{"compound": "PbTiO₂Se", "space_group": "P4/mmm", "method": "r2SCAN", "density [g/cm³]": 7.370, "mean distance to the nearest neighbour [Å]": 2.280, "lattice constant a [Å]": 3.993, "lattice constant c [Å]": 5.172, "mean distance from the Se site to its 2 nearest neighbours [Å]": 2.586}
{"compound": "TiMo₂TaS₈", "space_group": "P3m1", "method": "PBE+D3(BJ)", "density [g/cm³]": 5.236, "mean distance to the nearest neighbour [Å]": 2.422, "lattice constant a [Å]": 3.224, "lattice constant c [Å]": 23.86, "mean distance from the Ta site to its 6 nearest neighbours [Å]": 2.451}
{"compound": "ordered W₀.₅Mo₀.₅N", "space_group": "P-6m2", "method": "PBE", "density [g/cm³]": 12.59, "mean distance to the nearest neighbour [Å]": 2.177, "lattice constant a [Å]": 2.843, "lattice constant c [Å]": 11.60, "mean distance from the W site to its 6 nearest neighbours [Å]": 2.188}
{"compound": "LaCu", "space_group": "Pm-3m", "method": "PBEsol", "density [g/cm³]": 7.267, "mean distance to the nearest neighbour [Å]": 3.109, "lattice constant a [Å]": 3.590, "mean distance from the Cu site to its 8 nearest neighbours [Å]": 3.109}
{"compound": "CuAlS₂", "space_group": "Pmn2₁", "method": "PBE", "density [g/cm³]": 3.384, "mean distance to the nearest neighbour [Å]": 2.239, "lattice constant a [Å]": 3.802, "lattice constant b [Å]": 7.500, "lattice constant c [Å]": 5.322, "mean distance from the Al site to its 4 nearest neighbours [Å]": 2.307, "experimental value": "CuAlS2 (chalcopyrite, I-42d): density 3.47 g/cm³"}
{"compound": "MoTiTe₄", "space_group": "P-6m2", "method": "rev-vdW-DF2", "density [g/cm³]": 6.937, "mean distance to the nearest neighbour [Å]": 2.756, "lattice constant a [Å]": 3.623, "lattice constant c [Å]": 13.77, "mean distance from the Ti site to its 6 nearest neighbours [Å]": 2.766}
{"compound": "WNb₆", "space_group": "Fmmm", "method": "PBEsol", "density [g/cm³]": 10.26, "mean distance to the nearest neighbour [Å]": 2.780, "lattice constant a [Å]": 3.245, "lattice constant b [Å]": 4.541, "lattice constant c [Å]": 32.55, "mean distance from the Nb site to its 8 nearest neighbours [Å]": 2.819}
{"compound": "Na₂Zn", "space_group": "I4/mcm", "method": "PBE", "density [g/cm³]": 2.260, "mean distance to the nearest neighbour [Å]": 3.051, "lattice constant a [Å]": 7.670, "lattice constant c [Å]": 5.564, "mean distance from the Zn site to its 10 nearest neighbours [Å]": 3.105}
{"compound": "PbRuO₃", "space_group": "I4/mcm", "method": "PBEsol", "density [g/cm³]": 9.804, "mean distance to the nearest neighbour [Å]": 2.094, "lattice constant a [Å]": 5.508, "lattice constant c [Å]": 7.956, "mean distance from the Pb site to its 12 nearest neighbours [Å]": 2.784}
{"compound": "B₂NAs", "space_group": "P-6m2", "method": "rev-vdW-DF2", "density [g/cm³]": 3.407, "mean distance to the nearest neighbour [Å]": 1.757, "lattice constant a [Å]": 3.044, "mean distance from the As site to its 3 nearest neighbours [Å]": 1.757}
{"compound": "BaTiS₃", "space_group": "P4mm", "method": "PBEsol", "density [g/cm³]": 4.297, "mean distance to the nearest neighbour [Å]": 2.534, "lattice constant a [Å]": 4.759, "lattice constant c [Å]": 4.800, "shortest distance from Ti to another atom [Å]": 2.273}
{"compound": "Sr₂HfSnO₆", "space_group": "P4/mcc", "method": "PBEsol", "density [g/cm³]": 7.049, "mean distance to the nearest neighbour [Å]": 2.165, "lattice constant a [Å]": 5.690, "lattice constant c [Å]": 8.271}
{"compound": "SiS2", "space_group": "Pa-3", "method": "PBE+D3(BJ)", "density [g/cm³]": 3.342, "mean distance to the nearest neighbour [Å]": 2.323, "lattice constant a [Å]": 5.680, "shortest distance from Si to another atom [Å]": 2.323, "experimental value": "SiS2 (orthorhombic, Ibam): density 2.02 g/cm³"}
{"compound": "Ag₂ZnPbS₄", "space_group": "I-42m", "method": "r2SCAN", "density [g/cm³]": 5.415, "mean distance to the nearest neighbour [Å]": 2.420, "lattice constant a [Å]": 5.593, "lattice constant c [Å]": 12.09, "mean distance from the Pb site to its 4 nearest neighbours [Å]": 2.553}
{"compound": "VO₂", "space_group": "I4₁/amd", "method": "r2SCAN", "density [g/cm³]": 4.245, "mean distance to the nearest neighbour [Å]": 1.898, "lattice constant a [Å]": 3.776, "lattice constant c [Å]": 9.102, "mean distance from the V site to its 6 nearest neighbours [Å]": 1.916, "experimental value": "VO2 (P21/c): density 4.65 g/cm³"}
{"compound": "HNiO2", "space_group": "C2/m", "method": "PBEsol", "density [g/cm³]": 4.943, "mean distance to the nearest neighbour [Å]": 1.552, "lattice constant a [Å]": 11.00, "lattice constant b [Å]": 2.814, "lattice constant c [Å]": 3.983, "β of the conventional cell [°]": 90.01, "experimental value": "HNiO2 (β): density 4.62 g/cm³ (powder, X-ray diffraction)"}
{"compound": "Ba₂TiNbS₆", "space_group": "P-3m1", "method": "PBEsol", "density [g/cm³]": 4.510, "mean distance to the nearest neighbour [Å]": 2.621, "lattice constant a [Å]": 6.741, "lattice constant c [Å]": 5.686, "mean distance from the Nb site to its 6 nearest neighbours [Å]": 2.452}
{"compound": "PbSnO₃", "space_group": "Pnma", "method": "PBEsol", "density [g/cm³]": 9.195, "mean distance to the nearest neighbour [Å]": 2.164, "lattice constant a [Å]": 5.762, "lattice constant b [Å]": 8.133, "lattice constant c [Å]": 5.764, "mean distance from the Sn site to its 6 nearest neighbours [Å]": 2.075, "experimental value": "PbSnO3 (phase not stated): density 8.1 g/cm³"}
{"compound": "NaCa₂Ta₃O₁₀", "space_group": "P4/mmm", "method": "PBE", "density [g/cm³]": 5.771, "mean distance to the nearest neighbour [Å]": 2.073, "lattice constant a [Å]": 3.920, "lattice constant c [Å]": 15.10, "mean distance from the Ta site to its first shell of neighbours [Å]": 1.963}
{"compound": "CrBC", "space_group": "P-6m2", "method": "LDA", "density [g/cm³]": 5.878, "mean distance to the nearest neighbour [Å]": 1.805, "lattice constant a [Å]": 2.716, "lattice constant c [Å]": 3.307, "mean distance from the Cr site to its 12 nearest neighbours [Å]": 2.279}
{"compound": "Cs₂Sn₂Cl₃I₃", "space_group": "P-4m2", "method": "PBE", "density [g/cm³]": 3.776, "mean distance to the nearest neighbour [Å]": 3.178, "lattice constant a [Å]": 6.028, "lattice constant c [Å]": 11.98, "mean distance from the Sn site to its 6 nearest neighbours [Å]": 3.014}
{"compound": "Sb₂ScAlO₆", "space_group": "C2/m", "method": "PBEsol", "density [g/cm³]": 5.500, "mean distance to the nearest neighbour [Å]": 1.953, "lattice constant a [Å]": 6.035, "lattice constant b [Å]": 5.423, "lattice constant c [Å]": 7.593, "β of the conventional cell [°]": 91.48}
{"compound": "In₂AlN₃", "space_group": "C2/c", "method": "PBEsol", "density [g/cm³]": 7.342, "mean distance to the nearest neighbour [Å]": 2.140, "lattice constant a [Å]": 5.497, "lattice constant b [Å]": 9.560, "lattice constant c [Å]": 5.438, "β of the conventional cell [°]": 109.0}
{"compound": "RuRhAg2", "space_group": "P4/mmm", "method": "PBEsol", "density [g/cm³]": 11.46, "mean distance to the nearest neighbour [Å]": 2.686, "lattice constant a [Å]": 4.758, "lattice constant c [Å]": 2.686, "mean distance from the Ag site to its 8 nearest neighbours [Å]": 2.720}
{"compound": "NbZr₃Si₄", "space_group": "Pmmm", "method": "r2SCAN", "density [g/cm³]": 5.553, "mean distance to the nearest neighbour [Å]": 2.679, "lattice constant a [Å]": 3.701, "lattice constant b [Å]": 3.801, "lattice constant c [Å]": 10.18, "mean distance from the Zr site to its 12 nearest neighbours [Å]": 3.047}
{"compound": "InAlPAs", "space_group": "Pm", "method": "LDA", "density [g/cm³]": 4.359, "mean distance to the nearest neighbour [Å]": 2.431, "lattice constant a [Å]": 7.022, "lattice constant b [Å]": 4.058, "lattice constant c [Å]": 7.024, "β of the conventional cell [°]": 109.4}
{"compound": "PtNbSe₂Te₂", "space_group": "P3m1", "method": "PBE+D3(BJ)", "density [g/cm³]": 8.514, "mean distance to the nearest neighbour [Å]": 2.635, "lattice constant a [Å]": 3.596, "lattice constant c [Å]": 12.21, "mean distance from the Pt site to its 6 nearest neighbours [Å]": 2.619}
{"compound": "CoAgTe₄", "space_group": "P2₁/c", "method": "PBEsol", "density [g/cm³]": 8.101, "mean distance to the nearest neighbour [Å]": 2.577, "lattice constant a [Å]": 6.633, "lattice constant b [Å]": 6.466, "lattice constant c [Å]": 6.475, "β of the conventional cell [°]": 91.53}
{"compound": "LaGe2", "space_group": "P6/mmm", "method": "LDA", "density [g/cm³]": 6.936, "mean distance to the nearest neighbour [Å]": 2.764, "lattice constant a [Å]": 4.360, "lattice constant c [Å]": 4.133, "mean distance from the La site to its 12 nearest neighbours [Å]": 3.257, "experimental value": "LaGe2 (α-ThSi2 type, I41/amd): density 7.059 g/cm³ (pycnometric)"}
{"compound": "Tl₂TeCl₆", "space_group": "Fm-3m", "system": "+1.5% (001) biaxial strain", "method": "LDA", "density [g/cm³]": 5.372, "mean distance to the nearest neighbour [Å]": 2.712, "shortest distance from Te to its first shell of neighbours [Å]": 2.500, "longest distance from Te to its first shell of neighbours [Å]": 2.513, "strain normal to the (001) plane [%]": -1.745}
{"compound": "MgLaYO₄", "space_group": "I4mm", "method": "PBE", "density [g/cm³]": 5.753, "mean distance to the nearest neighbour [Å]": 2.080, "lattice constant a [Å]": 3.867, "lattice constant c [Å]": 12.20, "mean distance from the Y site to its 5 nearest neighbours [Å]": 2.420}
{"compound": "LuScAl₂O₆", "space_group": "I-42m", "method": "PBEsol", "density [g/cm³]": 6.434, "mean distance to the nearest neighbour [Å]": 1.927, "lattice constant a [Å]": 5.128, "lattice constant c [Å]": 7.261, "mean distance from the Lu site to its 20 nearest neighbours [Å]": 2.810}